DFT results

With r2SCAN, we obtain for ScTi2O5 in C2/c (remark: the magnetic order is undecided) a largest atomic moment of 0.34 μB, a magnetisation of 0.13 T, a size of the spin polarisation at Fermi level of 100 % and a lead of parallel spins over the best other order of 3 meV per magnetic atom.

Calculations on MgCrVO4 in Imma with HSE06 yield a largest atomic moment of 2.45 μB, a magnetisation of 0.16 T and a lead of parallel spins over the best other order of -35 meV per magnetic atom.

Calculations on V3Ni in Pm-3n with r2SCAN yield a largest atomic moment of 0.45 μB, a magnetisation of 0.00 T, a size of the spin polarisation at Fermi level of 0.00 % and a lead of parallel spins over the best other order of -7 meV per magnetic atom.

With r2SCAN, we obtain for Zr4NiGa in P4/mcc (remark: the magnetic order is undecided) a largest atomic moment of 0.06 μB, a magnetisation of 0.05 T, a size of the spin polarisation at Fermi level of 16 % and a lead of parallel spins over the best other order of 1 meV per magnetic atom.

With r²SCAN+U, we obtain for AgUF6 in P42/mcm (remark: the magnetic order is undecided) a largest atomic moment of 0.89 μB, a magnetisation of 0.00 T and a lead of parallel spins over the best other order of 0.0 meV per magnetic atom.

Calculations on Mn6CoRu in Cmmm with r2SCAN yield a largest atomic moment of 3.64 μB, a magnetisation of 0.96 T, a size of the spin polarisation at Fermi level of 3 % and a lead of parallel spins over the best other order of -286 meV per magnetic atom.

With r²SCAN+rVV10, we obtain for CaLa2Sb2 in I4/mmm a largest atomic moment of 0.07 μB, a magnetisation of 0.00 T, a size of the spin polarisation at Fermi level of 0.00 % and a lead of parallel spins over the best other order of -12 meV per magnetic atom.

With r2SCAN, we obtain for Ti5Ru in P4/mmm a largest atomic moment of 0.92 μB, a magnetisation of 0.00 T, a size of the spin polarisation at Fermi level of 0.00 % and a lead of parallel spins over the best other order of -44 meV per magnetic atom.

Calculations on SrCuO2 in Cmcm with r²SCAN+U yield a largest atomic moment of 0.58 μB, a magnetisation of 0.00 T and a lead of parallel spins over the best other order of -158 meV per magnetic atom.